| crystal | system | theory | remark | adsorption energy of the intact molecule, negative when bound [eV] |
|---|---|---|---|---|
| bare Mo(110) | trimethoxy(propyl)silane adsorbed, 1.12 nm² cell | rev-vdW-DF2//r2SCAN+rVV10 | this method missed its lab check on desorption; the adsorbed molecule has a nearly broken bond | -1.76 |